{"formula": "interface model of monoclinic HfO2(001) on a-SiO2", "case": "Si atom (bonded to 4 O at 1.58 to 1.70 Å; 1.8 Å from the defect's centre; 1.1 Å into the amorphous SiO2 from the interface) at an O vacancy (charge +2; 0.6 Å into the amorphous SiO2 from the interface) in a stack", "xc": "HSE06 ΔSCF", "remark": "atoms' shifts narrowly missed their lab check; one small model of the interface; atoms move off their sites; the frozen core made Si's shifts 12% too large in test molecules", "E_B(Si 2p, with defect) − E_B(Si 2p, same atom without defect) [eV]": 1.70}